DFT results

At the PBE level, cotunnite-type CaH2 (Pnma) shows a ΔEf of -0.56 eV per atom. Measurements on CaH2 (Pnma) find a formation enthalpy of -189 kJ/mol, or -0.653 eV/atom (298.15 K).

At the PBEsol level, Fe2GaN (P21) (+3% biaxial strain in the (010) plane) shows a maximum first-shell Ga–neighbour separation r_max of 2.183 Å and a strain perpendicular to the (010) plane of -2.986 %.